Calculated properties

Task: estimate the r2SCAN result for BaO6PbTi2 (Pmm2).
Answer: computed smallest direct gap 2.645 eV

Task: estimate the WC result for Au3SSe3Ta (R3m).
Answer: computed smallest direct gap 0.843 eV

Q: What does GW (G0W0@HSE06) give for BrHIY (P6_3mc) (at p = 1 GPa)?
A: The computed smallest direct gap is 5.180 eV.

Task: estimate the HSE06 result for C3Si2Zr (Imm2) (-2.4% biaxial strain parallel to (100)).
Answer: computed smallest direct gap 0.943 eV, energy relative to the unstrained cell 21.66 meV/atom and mean in-plane stress, positive in tension -12.21 GPa

Task: estimate the HISS result for Cd3MgSSeTe2 (Pm).
Answer: computed smallest direct gap 1.575 eV

Q: What does HSE06@PBE give for ferroelectric NNaO2?
A: The computed smallest direct gap is 4.577 eV.
Experimentally, it has an optical gap of 3.14 eV (293 K).

Q: What does HSE12+SOC give for CaI3In (Cmcm)?
A: The computed smallest direct gap is 3.877 eV.

Task: estimate the SOGGA result for Ca2NaOSb (P4/mmm).
Answer: computed smallest direct gap 0.539 eV